compound; case; theory; remark; principal ²⁹Si hyperfine value (smallest in size) [MHz]; principal ²⁹Si hyperfine value (middle in size) [MHz]; principal ²⁹Si hyperfine value (largest in size) [MHz]
4H-silicon carbide; pair made of a Si antisite on the C site and a Si antisite on the C site (Si_C–Si_C), 4H polytype, charge +1, spin 1/2, on the hexagonal site of C and the hexagonal site of C, about Cs symmetry, nucleus: Si with 4 C at 1.85 to 1.90 Å, 3.72 Å from the atom with the most spin, mean of 2 alike; HSE06 hybrid DFT; the isotropic part lacks core polarization; -3.89; -4.19; -7.07